First-principles data

DFT-HSE06 predicts that the (100) YIrSi₃ surface [I4mm, tetragonal] (6.2 Å film) has a work function of 4.25 eV.
PBEsol+DMFT gives 1T-vanadium disulfide a largest lasting moment of a d shell in the paramagnet of 0.452 μB and a largest instantaneous moment of a d shell of 1.835 μB.